Calculated properties

formula & symmetry & case & functional & volume [Å³ per atom] \\
\hline
YCuInAl4 & P4/mmm & - & r2SCAN+SOC & 18.8 \\
Cs2SrF4 & I4/mmm & (001)-plane biaxial strain: -0.5% & HISS+SOC & 23.9 \\
BaAu2SnTe4 & I222 & - & SCAN & 35.0 \\
In2SiGeO6 & P31m & - & DFT (PBEsol) & 14.1 \\